First-principles data

## ordered Zr0.75Ti0.25O2 (space group Pm, No. 6)
DFT (PBEsol) results
atomic volume: 13.5 Å³/atom

## Sr2MgAg3Bi4 (space group P-4m2, No. 115), Mg_{i}^{0} center, 30-atom simulation cell, with respect to the elemental phases
DFT (r2SCAN) results
E_f: 2.36 eV

## padmaite (PdBiSe)
DFT (PBEsol) results
density of states within about 0.4 eV of the Fermi energy: 0.411 states/eV per atom

## BeZn2Te3, (100) film, slab thickness ca. 8 Å, Miller indices {110} in the underlying cubic lattice, Se substitution at the outermost Te positions
hybrid DFT (HSE06) results
calculated bandgap energy: 2.67 eV

## HfZr4Ag (space group P4/mmm, No. 123)
hybrid DFT (HSE06) results
density of states within about 0.4 eV of the Fermi energy: 0.870 states/eV per atom

## Pt12HfIn7 (space group P3m1, No. 156), far configuration
optB86b-vdW results
density of states within about 0.4 eV of the Fermi energy: 0.264 states/eV per atom

## MnTa2S4Se2 (space group P3m1, No. 156), Ta-site vanadium (site 1 of 2), 1 of 8 replaced
DFT (r2SCAN) results
remark: not the ground state; doubtful: it includes the strain energy of another functional's geometry
energy of substitution: 0.42 eV

## CoNiGe (10-10) (space group P-62m, No. 189), slab thickness = 17.1 Å
DFT (r2SCAN) results
calculated bandgap energy: 0.00 eV

## Sc5Ti3N8 (space group R-3m, No. 166)
hybrid DFT (HSE06) results
B0: 251 GPa

## MgTi2C (11-20) (space group R3m, No. 160), slab thickness = 6.1 Å
DFT (PBEsol) results
surface energy per unit area: 2.19 J m⁻²

## MgSc6Cu5 (space group Cmmm)
DFT (PBEsol) results
remark: without LO-TO splitting
highest optical phonon frequency at Γ: 310 cm^-1

## MnCo2Al (space group Fm-3m, No. 225), Pb_{Mn} center, 1 of 8 replaced
PBEsol+DMFT results
largest lasting magnetic moment of any d shell in the paramagnetic regime: 3.292 μ_B
maximum short-time (τ = 0) d-shell moment: 3.501 μ_B